According to r²SCAN+rVV10, anti-ThCr2Si2-type Gd₂BiO₂(001) on cubic ZnSe(110) has a minimum distance across the interface d_min of 3.10 Å and an interface dipole potential of 0.155 eV.
At the DFT (r2SCAN) level, Mo solute in Ag at 450 K shows a ΔG_seg at grain boundaries of -0.034 eV, a lowest site segregation energy ΔE_seg of -0.066 eV and a solute misfit volume of 1.73 Å3.
At the r²SCAN+rVV10 level, Zn₂AsI in I4̄2d shows a rigidity modulus of 19 GPa and a Young's modulus E of 50 GPa.
According to DFT (r2SCAN), Cd₄OS₃(102) surface in I4̄2m has a specific surface energy of 0.5 J m⁻².
According to r²SCAN+rVV10, the Pd(110)/single-layer PdSe₂ junction (remark: the sheet didn't stay whole) has an unrelaxed work of separation W_sep of 2.02 J m⁻², a height of the monolayer above the substrate surface of 1.79 Å, a contact work function of 4.82 eV and a shift of the vacuum level caused by the 2D overlayer of 0.161 eV.
At the r²SCAN+rVV10 level, hexagonal WN(101̄2) on spinel Co₃O₄(100) (remark: this method failed a lab check: work of separation) shows a separation work of 5.07 J m⁻².
At the r²SCAN+rVV10 level, hexagonal WC(101̄0) on tetragonal ZrO₂(001) shows a minimum distance across the interface d_min of 1.42 Å and an interface dipole potential of 0.470 eV.
At the DFT (r2SCAN) level, Cu₄Al(110) surface in P2₁3 shows a vacuum work function of 4.7 eV.
At the r²SCAN+rVV10 level, tetragonal AgInSe₂(110) on cubic Cs₂SnCl₆(110) shows a separation work of 0.134 J m⁻², a minimum distance across the interface d_min of 2.76 Å and an interface dipole potential of 0.648 eV.
At the r²SCAN+rVV10 level, the interface between Al₃Sc(111) and Zr-terminated Zr₂SnC(0001) shows an ideal work of separation (W_sep) of 3.31 J m⁻², an interfacial work of adhesion (bounded above by 2γ of the metal) of 3.00 J m⁻², a contact angle (CA) of 0 ° and an interfacial spacing d of 2.51 Å.
At the r²SCAN+rVV10 level, tetragonal Hf₅Te₄(110) on cubic AlP(110) (remark: this method failed a lab check: work of separation) shows a separation work of 0.799 J m⁻².
At the r²SCAN+rVV10 with HSE06 band edges level, a fcc Ag(110) contact to ferroelectric orthorhombic ZrO₂(110), coincidence cell 2 (remark: this method failed a lab check: a barrier's change between two metals on one substrate) shows an n-SBH of 1.81 eV and a p-SBH of 3.69 eV.
According to r²SCAN+rVV10, bcc Mo(110) on cubic CdSe(110), coincidence cell 3 (remark: this method failed a lab check: work of separation) has a separation work of 1.92 J m⁻².
At the r²SCAN+rVV10 with HSE06 band edges level, Fdd2 Au2O3(010) on F-43m BP(110) shows a hole barrier from Au₂O₃ into BP of -0.949 eV and an electron barrier from BP into Au₂O₃ of -0.399 eV.
According to r²SCAN+rVV10, P63mc CdS(0001)B on R-3c Ga2O3(0001), fit 2 has a separation work of 1.00 J m⁻², a minimum distance across the interface d_min of 2.18 Å and an interface dipole potential of -1.14 eV.
At the r²SCAN+rVV10 level, cubic ScNiSb(110) on tetragonal CuInSe₂(110) shows a separation work of 1.79 J m⁻², a minimum distance across the interface d_min of 2.44 Å and an interface dipole potential of -0.367 eV.
According to r²SCAN+rVV10, monoclinic NbAs₂(201̄) on rhombohedral Ga₇Te₁₀(011̄2) has a minimum distance across the interface d_min of 2.40 Å and an interface dipole potential of 0.107 eV.
According to r²SCAN+rVV10, rhombohedral Sr₂NBr(0001) on cubic Ge(100), coincidence cell 2 has a separation work of 0.428 J m⁻², a minimum distance across the interface d_min of 2.64 Å and an interface dipole potential of -0.394 eV.
According to r²SCAN+rVV10 with HSE06 band edges, tetragonal SrTiN₂(001) on rhombohedral CaSnF₆(112̄0) has a hole barrier from SrTiN₂ into CaSnF₆ of 6.29 eV and an electron barrier from CaSnF₆ into SrTiN₂ of 0.232 eV.
At the r²SCAN+rVV10 with HSE06 band edges level, Bi(0001) on Al2O3(11−20) (corundum structure) shows an n-SBH of 2.84 eV.
At the r²SCAN+rVV10 level, trigonal Se(101̄0) on fluorite CaF₂(110), coincidence cell 2 shows a separation work of 0.262 J m⁻², a minimum distance across the interface d_min of 2.84 Å and an interface dipole potential of 0.0706 eV.
According to r²SCAN+rVV10, rhombohedral CdCl₂(0001) on phase III KNO₃(112̄0) has a separation work of 0.149 J m⁻², a minimum distance across the interface d_min of 3.01 Å and an interface dipole potential of -0.0660 eV.
According to r²SCAN+rVV10, fcc Ag(100) on monoclinic Bi₂In₄S₉(100) (remark: this method failed a lab check: work of separation) has a separation work of 0.403 J m⁻².
According to r²SCAN+rVV10, Fm-3m Al(100) on I-42d CdGeAs2(110) has a minimum distance across the interface d_min of 2.43 Å and an interface dipole potential of -0.198 eV.
According to r²SCAN+rVV10, Pmc21 AlInN2(010) [wurtzite (10-10)] on Pmn21 Cu2CdSiSe4(110) has a separation work of 0.894 J m⁻², a minimum distance across the interface d_min of 1.95 Å and an interface dipole potential of -0.0804 eV.
At the r²SCAN+rVV10 level, orthorhombic Cu₂SnTe₃(010) on pyrochlore Ca₂Ta₂O₇(110) (remark: this method failed a lab check: work of separation) shows a separation work of 0.311 J m⁻².
At the r²SCAN+rVV10 with HSE06 band edges level, CaFe2O4-type SrIn₂O₄(001) on cubic Si(111) shows a hole barrier from SrIn₂O₄ into Si of -3.06 eV and an electron barrier from Si into SrIn₂O₄ of -0.684 eV.
According to r²SCAN+rVV10, hexagonal Mg(0001) on rhombohedral LaAlO₃(0001) (remark: this method failed a lab check: work of separation) has a separation work of 0.669 J m⁻².
According to DFT (r2SCAN), CuIn₃Sb₂Te₂ in P4̄m2 has a bulk modulus B of 45 GPa.
According to r²SCAN+rVV10 with HSE06 band edges, a fcc Au(110) contact to cubic SrF₂(111), coincidence cell 3 (remark: this method failed a lab check: a barrier's change between two metals on one substrate) has an n-SBH of 4.03 eV and a p-SBH of 5.04 eV.
According to r²SCAN+rVV10 with HSE06 band edges, a fcc Al(100) contact to tetragonal Ba₂ZnN₂(001) (remark: this method failed a lab check: a barrier's change between two metals on one substrate) has an n-SBH of 0.886 eV and a p-SBH of 0.298 eV.
At the r²SCAN+rVV10 level, R-3m NaScO2(10-14) on I4/mmm Ba2SnO4(001) shows a separation work of 0.614 J m⁻², a minimum distance across the interface d_min of 2.18 Å and an interface dipole potential of 0.960 eV.